DFT results

crystal; space group; case; functional; result
Pb2BiTaO6; Amm2; [001], [100] shear strain component = +3.38%; r2SCAN meta-GGA; "mean distance to the nearest neighbour 2.067 Å; shortest distance from Bi to its first shell of neighbours 2.262 Å; longest distance from Bi to its first shell of neighbours 2.407 Å"
WSiC2; P3m1; [1-100], [0001] shear strain component = +4.5%; DFT (PBEsol); "mean distance to the nearest neighbour 1.932 Å; shortest distance from Si to its first shell of neighbours 1.881 Å; longest distance from Si to its first shell of neighbours 1.929 Å"
Fe3Co4Ni5; P2/m; +4.5% shear strain between [001] and [010]; DFT (PBEsol); "mean distance to the nearest neighbour 2.398 Å; shortest distance from Co to its first shell of neighbours 2.397 Å; longest distance from Co to its first shell of neighbours 2.514 Å"
Ti5AlSiC3; R3m; constrained to the Hf5AlSiC3 lattice; DFT (PBEsol); "mean distance to the nearest neighbour 2.346 Å; mean distance from the Ti site to its first shell of neighbours 2.210 Å"